[RPBE] Mn2AuZn in P4/mmm, tetragonal (remark: not the ground state): near-Fermi-level density of states (DOS, window half-width ≈ 0.2 eV) = 0.574 states/eV per atom, Fermi velocity averaged over the Fermi surface = 4.649 10⁵ m/s, spin polarization around the Fermi energy = -41.61 %, maximum site-projected spin moment = 3.705 μ_B
[DFT-PBE] GeSi2N4 in Imma, orthorhombic, +0.8% biaxial strain in the (001) plane: mean atomic volume = 9.1 Å³/atom
[DFT-PBE] HfWO5 in Pm, +2.25% uniaxial strain along [100]: calculated direct band gap = 1.174 eV
[PET-MAD-S 1.6+D3(BJ) (machine-learned potential)] Mo2SeTe3 in P3m1, trigonal, +1% uniaxial strain along [11-20] (remark: without LO-TO splitting): highest-frequency Γ mode without LO–TO splitting = 312 cm⁻¹
[rev-vdW-DF2] GeBi3SbS7 in P3m1, trigonal: directional harmonic mean hole mass ⟨1/mh*⟩⁻¹ = 0.322 m0
[GLLB-SC] MgB2ZrO6 in R-3, rhombohedral, -0.75% biaxial strain in the (0001) plane: electron band mass = 2.18 m0
[DFT-PBEsol] GaAl3N4 in P-4m2, tetragonal (remark: without LO-TO splitting): highest-frequency Γ mode without LO–TO splitting = 811 cm⁻¹
[DFT-PBEsol] Ag4Bi4Se7S in R3m, rhombohedral (remark: doubtful: the gap is so narrow that the bands may be crossed or inverted): calculated direct band gap = 0.763 eV